crystal	symmetry	case	method	result
KCsMg2As2	P4mm	-	r2SCAN meta-GGA	lowest q = 0 optical phonon frequency ν_opt (minus sign if imaginary) 65.55 cm⁻¹; κ_l,avg (300 K) 2.599 W m-1 K-1; 300 K lattice thermal conductivity (LTC) transverse to the c axis 3.555 W m-1 K-1; lattice contribution to the c-axis thermal conductivity at 300 K 0.686 W m-1 K-1; average κ_L at 300 K (isotopically pure) 2.626 W m-1 K-1
CaPd₂Sb	R3̄m, #166	-	HSE06 hybrid DFT	lowest q = 0 optical phonon frequency ν_opt (minus sign if imaginary) 48.19 cm⁻¹
PbAs₂S₄	R3̄m, #166	-	rev-vdW-DF2	computed lowest direct band-gap energy E_dir 0.649 eV
Co2IrSi3	P4/mmm	-	HSE06 hybrid DFT	near-Fermi-level density of states (DOS, window half-width ≈ 0.2 eV) 0.259 states/eV per atom; isotropic shear modulus μ (Hill approximation) 76.18 GPa; aggregate Young's modulus Y (VRH) 208.6 GPa; C11 362.4 GPa; C12 244.4 GPa; C13 163.2 GPa
Ti₅W	P1̄, #2	-	r2SCAN meta-GGA	near-Fermi-level density of states (DOS, window half-width ≈ 0.2 eV) 1.199 states/eV per atom
PtAu₂Zn₃	P4/mmm, #123	-	r2SCAN meta-GGA	lattice constant a 2.919 Å; unit-cell parameter c 10.66 Å; volumetric mass density 14.35 g/cc; mean nearest-neighbour distance 2.700 Å
GeBi₂Te₄	R3̄m, #166	uniaxial strain ε = -1% along [0001]	r2SCAN+rVV10	lowest q = 0 optical phonon frequency ν_opt (minus sign if imaginary) 28.27 cm⁻¹
Cd2Sn2As2PSb	C2	-	r2SCAN meta-GGA	ΔE_f -0.16 eV atom⁻¹